First-principles data

r²SCAN+rVV10 predicts that W5Ta3 (Im-3m, #229) has a density of states within about 0.2 eV of the Fermi level of 0.491 states/eV per atom.